MoPt$_2$Co (space group Cmcm) / MACE-MPA-0 (machine-learned potential) (remark: without LO-TO splitting) / maximum zone-center phonon frequency (no LO-TO splitting): 197 cm^-1
Ti$_2$SiWC$_4$ (space group P3m1) / MACE-MPA-0 (machine-learned potential) (remark: without LO-TO splitting) / maximum zone-center phonon frequency (no LO-TO splitting): 557 cm^-1